At the rSCAN level, AsO8PY2 (I-4m2, No. 119) shows a direction-averaged hole mass m_h (harmonic mean) of 3.462 m0.
According to DFT-PBE, AuLi (P63/mmc, No. 194) has a calculated band gap E_g of 0.0 eV.
According to DFT-PBEsol, chalcopyrite AlCuS2 has a VRH shear modulus G of 35.92 GPa, a Young's modulus (Voigt–Reuss–Hill average) of 95.23 GPa, a single-crystal elastic constant C11 of 119.7 GPa, a single-crystal elastic constant C12 of 74.05 GPa and a single-crystal elastic constant C13 of 77.06 GPa.
At the PET-OMAD-S (machine-learned potential) level, chalcopyrite GaLiTe2 (under 2 GPa pressure) shows a V/N of 28 Å³ per atom.
At the PW91 level, Cu (Fm-3m, No. 225) shows a DOS within ~0.4 eV of E_F of 0.326 states/eV per atom.
According to revPBE, AgCNi3 (Pm-3m, No. 221) (using the MgCNi3 cell parameters) has a net magnetic moment μ of 0.1 μB/atom.
At the DFT (LDA) level, Ir3Pt (P-6m2, No. 187) shows a wavenumber of the lowest-lying optical phonon at the Brillouin zone centre (negative if imaginary) of 65.93 cm⁻¹.
At the PBE0@PBE level, cristobalite-type BO4P shows a calculated min. direct gap of 10.41 eV.